First-principles data

cubic Y2O3 (No. 206), interstitial H adjacent to Zr replacing Y, defect charge -1, C1 point symmetry
functional: RPBE at r2SCAN's lattice
mean separation of the defect's hydrogen atom from 4 neighbouring yttrium atoms: 2.305 angstrom